Simulation summary

According to DFT-HSE06, SiC in P3m1 (at 2.5 GPa) has a theoretical minimum vertical band gap of 3.926 eV. In experiments on SiC (cubic, F-43m) at ambient pressure, the smallest direct gap is 6.0 eV (300 K).
At the HSE06@PBE level, ZnBeSeTe in R3m, No. 160 (uniaxial strain ∥ [0001]: +1%) shows a theoretical minimum vertical band gap of 2.303 eV.
At the PBE+D3(BJ) level, ZnCdMgS₃ in P3m1, No. 156 shows a theoretical minimum vertical band gap of 1.776 eV.
According to DFT-HSE06, GaBAs₂ in R3m, No. 160 (uniaxial strain ∥ [0001]: -1.5%) has a theoretical minimum vertical band gap of 0.978 eV.
At the PBEsol+D3 level, ordered ZnSe₀.₅Te₀.₅ in P4̄m2, No. 115 (uniaxial strain ∥ [001]: +2%) shows a theoretical minimum vertical band gap of 0.911 eV. Experimentally, unstrained ZnSe0.5Te0.5 (alloy, F-43m) has a band gap of 2.3 eV.
According to GW (G₀W₀@PBE), alpha-KHF₂ has a theoretical minimum vertical band gap of 11.25 eV.
According to GW (G₀W₀@PBEsol), cubic GaP has a theoretical minimum vertical band gap of 2.720 eV. As measured, GaP (F-43m) has a smallest direct gap of 2.78 eV (zincblende, 300 K).
According to DFT (LDA), RbO3F in R3m has a theoretical minimum vertical band gap of 2.311 eV.
According to HSE06@PBE, ordered In₀.₅Al₀.₅N in P3m1, No. 156 ((101̄0) in-plane biaxial strain of -3.6%) has a theoretical minimum vertical band gap of 2.168 eV. Experiment gives In0.5Al0.5N (alloy, wurtzite, P63mc) an optical gap of 2.56 eV (film, sputtered on sapphire, degenerate n-type 10^20-10^21 cm-3, Burstein-Moss shifted).
At the DFT-PBEsol level, MgCN2 in R-3m shows a theoretical minimum vertical band gap of 4.496 eV.
At the DFT-HSE06 level, GaSc₂N₃ in P3̄m1, No. 164 shows a theoretical minimum vertical band gap of 3.138 eV.
At the GW (G₀W₀@PBE) level, half-Heusler NiTiGe in F4̄3m, No. 216 (3 GPa) shows a theoretical minimum vertical band gap of 2.074 eV.
According to GW (G₀W₀@PBE), rock-salt SrS in Fm-3m (+1.5% biaxial strain in the (001) plane, other dimensions held) has a theoretical minimum vertical band gap of 4.462 eV. In experiments on unstrained SrS (NaCl structure, Fm-3m), the smallest direct gap is 4.83 eV (2 K, at X).
According to PBE0@PBE, AlBP₂ in R3m, No. 160 ((112̄0) in-plane biaxial strain of -0.5%) has a theoretical minimum vertical band gap of 2.999 eV.
According to PBE+D3(BJ), CaCl₂ in Fm3̄m, No. 225 has a theoretical minimum vertical band gap of 4.836 eV. In experiments on CaCl2 (Pnnm), the band gap is 10.5 eV (single crystal, XPS and quantum yield).
According to DFT-HSE06, tetragonal perovskite TiPbO₃ (+2.4% biaxial strain in (001), no Poisson relaxation) has a theoretical minimum vertical band gap of 3.621 eV.
At the DFT-PBE level, B1 LiCl shows a theoretical minimum vertical band gap of 6.288 eV. Experimentally, it has a band gap of 9.4 eV (NaCl structure).
According to GLLB-SC, rock-salt BaS in Fm3̄m, No. 225 ((111) in-plane biaxial strain of +1.5%) has a theoretical minimum vertical band gap of 4.475 eV. When unstrained BaS (NaCl structure, Fm-3m) is measured, the smallest direct gap is 3.94 eV (2 K, at X).
According to revPBE+D3(BJ), rutile SnO₂ ((001) in-plane biaxial strain of -1.5%) has a theoretical minimum vertical band gap of 0.445 eV. As measured, unstrained SnO2 (P42/mnm) has a band gap of 3.6 eV (bulk).
According to DFT-PBE, ordered Ga₀.₅Al₀.₅N in P3m1, No. 156 has a theoretical minimum vertical band gap of 2.897 eV.
At the PBE+D3(BJ) level, ordered Ge₀.₅Si₀.₅C in P6̄m2, No. 187 shows a theoretical minimum vertical band gap of 1.521 eV.
According to HSE06@PBE, zinc-blende ZnSe in F-43m (+1.5% biaxial strain in the (001) plane, other dimensions held) has a theoretical minimum vertical band gap of 2.188 eV. In experiments on unstrained ZnSe (cubic, F-43m), the band gap is 2.6 eV.
According to DFT-HSE06, ordered Si₀.₅Ge₀.₅ in P6̄m2, No. 187 ((101̄0) in-plane biaxial strain of -1.2%) has a theoretical minimum vertical band gap of 1.014 eV.
According to GW (G₀W₀@PBE), rock-salt MgSe in Fm3̄m, No. 225 has a theoretical minimum vertical band gap of 3.890 eV. Experiment gives MgSe (zinc blende, F-43m) a band gap of 4.05 eV (300 K).